Computed values

| crystal | space group | theory | remark | result |
|---|---|---|---|---|
| monoclinic Fe5Br2Cl10 | P2/m, monoclinic | r2SCAN+U+rVV10 | the magnetic order is undecided | maximum local magnetic moment 4.05 μ_B; saturation magnetization 0.65 T; magnetic energy difference ΔE = E_other − E_FM (lowest-energy other order) 11 meV per magnetic atom |
| Cs2BaP2O7 | C2 | r²SCAN | - | density 4.26 g/cm3; E_hull (compound itself excluded from the hull) 7 meV atom⁻¹; crystal binding energy relative to isolated atoms 5.20 eV/atom |